wurtzite LiCl by r2SCAN+rVV10 => mass per unit volume 1.75 g/cc, signed distance to the hull of all other phases (positive above) 19 meV/atom, cohesive energy 3.57 eV/atom [experiment: LiCl (Fm-3m): density 2.068 g/cm³ (single crystal, 295 K), cohesive energy 682 kJ/mol (heats of formation)]
GeTe2 [P-3m1] by rev-vdW-DF2 => mass per unit volume 6.53 g/cc, signed distance to the hull of all other phases (positive above) 82 meV/atom, density of states at the Fermi level 0.59 per eV per atom
Na6CoBr8 [Fm-3m] by r²SCAN => mass per unit volume 3.40 g/cc, signed distance to the hull of all other phases (positive above) 12 meV/atom, cohesive energy 3.02 eV/atom
Tm3Mn3Ga2Si [P-62m] by r²SCAN => mass per unit volume 8.08 g/cc, signed distance to the hull of all other phases (positive above) 8 meV/atom, density of states at the Fermi level 0.44 per eV per atom
Pd3Au2Bi [P-3m1] by r²SCAN => mass per unit volume 14.58 g/cc, signed distance to the hull of all other phases (positive above) 20 meV/atom, cohesive energy 3.74 eV/atom, density of states at the Fermi level 0.40 per eV per atom
Cu3NbO4 [I-42m] by r²SCAN => mass per unit volume 5.84 g/cc, signed distance to the hull of all other phases (positive above) 203 meV/atom, cohesive energy 5.02 eV/atom
Ca3VN3 [Cmcm] by r²SCAN => mass per unit volume 3.20 g/cc, signed distance to the hull of all other phases (positive above) -38 meV/atom, cohesive energy 4.88 eV/atom
AgAl(SO4)2 [C2/m] by r2SCAN+rVV10 => mass per unit volume 3.87 g/cc, signed distance to the hull of all other phases (positive above) 2 meV/atom, cohesive energy 4.74 eV/atom
SrCu2O2 [I4_1/amd] by GGA-PBEsol => mass per unit volume 5.73 g/cc, signed distance to the hull of all other phases (positive above) 29 meV/atom [experiment: density 5.51 g/cm³ (single crystal, direct density measurement)]
Ti2Ni2In [P42/mnm] by r2SCAN+rVV10 => mass per unit volume 7.47 g/cc, signed distance to the hull of all other phases (positive above) -69 meV/atom, cohesive energy 4.89 eV/atom, density of states at the Fermi level 0.63 per eV per atom
Ca2TiTaO6 [P2_1/m] by r²SCAN => mass per unit volume 5.71 g/cc, signed distance to the hull of all other phases (positive above) 8 meV/atom, cohesive energy 6.70 eV/atom, density of states at the Fermi level 0.19 per eV per atom
KGe2V3O9 [P6_3/mmc] by r2SCAN+U => mass per unit volume 3.90 g/cc, signed distance to the hull of all other phases (positive above) -12 meV/atom